Simulation summary

GGA-PBE gives monoclinic dicopper telluride (Cu2Te) (C2/c) a formation energy of 0.11 eV/atom. When Cu2Te (phase not stated) is measured, the formation enthalpy is -10 kcal/mol (298 K).
PET-OMat-S (machine-learned potential) gives Ti3W3Al2C4 (P-3m1) a G_H of 127.6 GPa, an isotropic Young's modulus in the Voigt–Reuss–Hill (VRH) scheme of 315.5 GPa, a C11 of 358.8 GPa, a C12 of 120.3 GPa, a C13 of 122.1 GPa and a C33 of 352.2 GPa.
GGA-PBEsol gives Na3Y3Se5S (Cm) (at 2 GPa) (remark: without LO-TO splitting) a highest phonon wavenumber at q = 0 (without LO–TO splitting) of 249 cm⁻¹.
PBE+D3(BJ) gives rhombohedral SnSTe (R3m) a DOS within ~0.2 eV of E_F of 0.606 states/eV per atom and a Fermi-surface average of v_F of 6.360 10⁵ m/s.
PET-OMAD-S (machine-learned potential) predicts that In3AlP4 (R3m) (-1% biaxial strain in the (0001) plane) has a mean atomic volume of 23.8 A^3/atom.
GGA-PBEsol gives Li2Ga2Se3S (Cm) (-1% biaxial strain in the (001) plane) a mean atomic volume of 21.7 A^3/atom.
PET-OMat-S+D3(BJ) (machine-learned potential) predicts that HfPtSe4 (P2/m) has a formation energy of -0.77 eV/atom.
GGA-PBEsol predicts that monoclinic ordered Pt2Ge0.25Si0.75 (P2/m) (remark: without LO-TO splitting) has a highest phonon wavenumber at q = 0 (without LO–TO splitting) of 379 cm⁻¹.
GGA-PBE predicts that orthorhombic SnIn2NiAu4 (Pmm2) (remark: doubtful: the k-mesh, or the interpolation on it, may be too coarse) has a DOS within ~0.2 eV of E_F of 0.447 states/eV per atom.
GGA-PBEsol predicts that rhombohedral Al2ScLuO6 (R3) (remark: doubtful) has a CBM effective mass of 3.81 mₑ.
LDA gives orthorhombic osmium diselenide (OsSe2) (Pnnm) a calculated electronic band gap of 0.39 eV.
GGA-PBEsol predicts that FeSi-type cobalt monosilicide (under biaxial strain of +2.4% in the (111) plane) has a mean atomic volume of 10.9 A^3/atom.